Calculated properties

[HSE06] VRu2Zn in Fm-3m, neutral Ru vacancy, 32-atom cell, from the pure elements (remark: doubtful: it includes the strain energy of another functional's geometry): formation energy = 2.2 eV
[r2SCAN] IrBiSb in P21/c, (100) surface, 12.2 Å film: average nearest-neighbor distance ⟨dNN⟩ = 2.625 Å, film thickness (nucleus to nucleus) = 10.38 Å, smallest interatomic separation = 2.527 Å
[HSE06+D3(BJ)] monoclinic ordered InGaS1.5Se1.5 in Cm, V_In^{0} (5-fold site), 30-atom cell: theoretical largest Eg near the Fermi energy = 1.044 eV, theoretical E_LUMO − E_HOMO = 0.000 eV
[r2SCAN] rhombohedral Ta3V2C5 in R-3m, Vac_Ta^{0} (site 1 of 2), 40-atom cell: average outward movement of the atoms coordinating the defect site = 0.027 Å, maximum host-atom displacement = 0.167 Å
[BEEF-vdW] Sc3AsSe2 in C2/m: DOS within ~0.4 eV of EF = 0.541 states/eV per atom
[r2SCAN] BaAg2HfSe4 in I222: directionally averaged hole effective mass (harmonic mean) = 0.364 m_0
[HSE06] stannite Cu2HgSnSe4 in I-42m, In_Sn, 1 in 5 (remark: doubtful: it includes the strain energy of another functional's geometry): substitution energy E_sub = -0.1 eV
[optB88-vdW] IrNiRhAl4 in Amm2: DOS within ~0.4 eV of EF = 0.395 states/eV per atom